Formula & Case & Functional & Remark & log10 of the relative uptake rate on Ru(0001) versus SiO₂ at 250 °C & log10 of the relative uptake rate on Ru(0001) versus SiO₂ at 350 °C \\
\hline
clean (0001) surface of ruthenium in comparison with amorphous SiO₂ bearing 4.1 OH per square nanometer & initial uptake of bis(acetylacetonato)dicarbonylruthenium after the inhibitor aniline (100 Pa; a layer with a one-molecule gap in each cell wherever it stays), precursor at 10 Pa & transition-state theory on optB88-vdW//r2SCAN+rVV10 (no better than guessing on published processes) & r2SCAN+rVV10 missed its lab check on sticking probabilities; first steps on ideal surfaces, not a film's selectivity; one patch of a glass that a learned potential made; the slab has a lower form; this approach missed its lab check on selectivity; uptake on Ru(0001) may be too high; uptake on SiO2 is rough & 9.8 & 8.8 \\